First-principles data

Crystal	Symmetry	Case	Method	Strain perpendicular to the (0001) plane [%]
hexagonal IrNaTe2	P63/mmc	-0.75% biaxial strain in the (0001) plane	hybrid DFT (HSE06)	0.663